r2SCAN+rVV10 predicts that a-Si₀.₇₇Mg₀.₂₃O₀.₄₂₃N₀.₈₉₈ (remark: a learned potential made the glass; this method failed its lab check; its conductivities tend to be low) has an Allen-Feldman thermal conductivity at 600 K of 1.54 W m⁻¹ K⁻¹.
r2SCAN+rVV10 gives amorphous Si66N26C8 at 2.588 g/cm³ (remark: a learned potential made the glass; this method failed its lab check; its conductivities tend to be low) an Allen-Feldman thermal conductivity at 600 K of 1.01 W m⁻¹ K⁻¹.
r2SCAN+rVV10 predicts that a-(ZrO₂)₀.₅₁₈(Ta₂O₅)₀.₂₀₅(HfO₂)₀.₂₇₇ (remark: a learned potential made the glass; this method failed its lab check; its conductivities tend to be low) has an Allen-Feldman thermal conductivity at 100 K of 0.402 W m⁻¹ K⁻¹, an Allen-Feldman thermal conductivity at 150 K of 0.561 W m⁻¹ K⁻¹, an Allen-Feldman thermal conductivity at 200 K of 0.680 W m⁻¹ K⁻¹, an Allen-Feldman thermal conductivity at 250 K of 0.767 W m⁻¹ K⁻¹, an Allen-Feldman thermal conductivity at 400 K of 0.912 W m⁻¹ K⁻¹ and an Allen-Feldman thermal conductivity at 500 K of 0.958 W m⁻¹ K⁻¹.
r2SCAN+rVV10 gives a-(Al₂O₃)₀.₅₂₅(B₂O₃)₀.₁₆₉(SiO₂)₀.₁₈₆(CaO)₀.₁₁₉ (remark: a learned potential made the glass; this method failed its lab check; its conductivities tend to be low) an Allen-Feldman thermal conductivity at 600 K of 1.34 W m⁻¹ K⁻¹.
r2SCAN+rVV10 gives a-Sb₅₃Se₄₇ (remark: a learned potential made the glass; this method failed its lab check; its conductivities tend to be low) an Allen-Feldman thermal conductivity at 100 K of 0.161 W m⁻¹ K⁻¹, an Allen-Feldman thermal conductivity at 150 K of 0.171 W m⁻¹ K⁻¹, an Allen-Feldman thermal conductivity at 200 K of 0.174 W m⁻¹ K⁻¹, an Allen-Feldman thermal conductivity at 250 K of 0.176 W m⁻¹ K⁻¹, an Allen-Feldman thermal conductivity at 400 K of 0.178 W m⁻¹ K⁻¹ and an Allen-Feldman thermal conductivity at 500 K of 0.179 W m⁻¹ K⁻¹.
r2SCAN+rVV10 gives a-Sb₁₅Se₈₅ (remark: a learned potential made the glass; this method failed its lab check; its conductivities tend to be low) an Allen-Feldman thermal conductivity at 600 K of 0.136 W m⁻¹ K⁻¹.
r2SCAN+rVV10 predicts that a-(SnO₂)₀.₆₁(ZnO)₀.₂(HfO₂)₀.₁₉ (remark: a learned potential made the glass; this method failed its lab check; its conductivities tend to be low) has an Allen-Feldman thermal conductivity at 100 K of 0.430 W m⁻¹ K⁻¹, an Allen-Feldman thermal conductivity at 150 K of 0.581 W m⁻¹ K⁻¹, an Allen-Feldman thermal conductivity at 200 K of 0.689 W m⁻¹ K⁻¹, an Allen-Feldman thermal conductivity at 250 K of 0.766 W m⁻¹ K⁻¹, an Allen-Feldman thermal conductivity at 400 K of 0.889 W m⁻¹ K⁻¹ and an Allen-Feldman thermal conductivity at 500 K of 0.926 W m⁻¹ K⁻¹.
r2SCAN+rVV10 gives a-(Ta₂O₅)₀.₅₃₇(Bi₂O₃)₀.₃₁₅(TiO₂)₀.₁₄₈ (remark: a learned potential made the glass; this method failed its lab check; its conductivities tend to be low) an Allen-Feldman thermal conductivity at 100 K of 0.303 W m⁻¹ K⁻¹, an Allen-Feldman thermal conductivity at 150 K of 0.410 W m⁻¹ K⁻¹, an Allen-Feldman thermal conductivity at 200 K of 0.490 W m⁻¹ K⁻¹, an Allen-Feldman thermal conductivity at 250 K of 0.549 W m⁻¹ K⁻¹, an Allen-Feldman thermal conductivity at 400 K of 0.648 W m⁻¹ K⁻¹ and an Allen-Feldman thermal conductivity at 500 K of 0.680 W m⁻¹ K⁻¹.